Simulation summary

MgPdAu [P6_3/mmc, #194] / r2SCAN / lightness in the CIE L*a*b* color space: 83 / a* value: 1 / b* value: 4 / CIELAB chroma C*: 4